DFT results

Crystal; Space group; Case; Theory; Remark; Result
ordered Ge₁.₅Si₁.₅C; Pmm2, orthorhombic; -3.6% uniaxial strain parallel to [001]; SCAN; -; "onset of strong absorption (10 per μm) 2.156 eV; reflectance at 589 nm 35.08 %; refractive index at 589 nm 3.853; extinction coefficient at 589 nm 0.434; refractive index at 193 nm 1.490; extinction coefficient at 193 nm 3.113"
In₅BP₆; C2/m, monoclinic; -; MS0; -; density of states within about 0.4 eV of the Fermi level 0.295 states/eV per atom
NbAgSi2; P4/nmm; -; OFR2; -; energy of formation -0.23 eV per atom
Fe2CrCSn; P4/mmm; -; PET-OMat-S (machine-learned potential); -; bulk modulus 131 GPa
Cd₃MnTe₄; R3m, rhombohedral; ferromagnetic order; Hartree-Fock; -; largest spin moment on one atom 4.752 μB
VNi; Amm2, orthorhombic; -; HSE06; -; calculated band gap 0.00 eV
Rh₂Mg₂Sn; P-3m1, trigonal; -; PBEsol; -; bulk modulus 106 GPa
C2H5Cl; P21/c; at 1 GPa; r2SCAN+D3(BJ); -; "longest distance from H to its first shell of neighbours 1.090 Å; change in volume -8.574 %"
Co2FeGa; Fm-3m; -; HSEsol; -; bulk modulus 138 GPa
O; P4₂/mnm, tetragonal; P = 2 GPa; LDA+SOC; -; net moment 1.00 μB per atom
TiMoS2Te2; P-6m2; on the lattice of ZrMoS2Te2; HSE06; -; largest spin moment on one atom 0.037 μB
Mg₂SnBeSe₄; C2/m, monoclinic; -; PET-OMat-S+D3(BJ) (machine-learned potential); -; lowest optical phonon at the zone centre (negative if imaginary) -171.3 cm⁻¹
Ti3Au3Zn3Al2Ga; P-1; P-1 order with 44% unlike pairs; PBEsol; -; volume 15.4 Å³ per atom
C2H6N10O2; P-1; at 1.5 GPa; GW (G0W0 from HSE06); -; calculated smallest direct gap 6.113 eV
ordered Cd₀.₂₅Hg₀.₂₅Zn₀.₅S; I-42m, tetragonal; under uniaxial strain of +2% in the [001] direction, other dimensions fixed; r2SCAN; -; "energy relative to the unstrained cell 2.146 meV/atom; uniaxial stress, positive in tension 1.739 GPa"
V2ZrTaW4Si4; Amm2; -; PBEsol; without LO-TO splitting; top optical phonon 477 cm⁻¹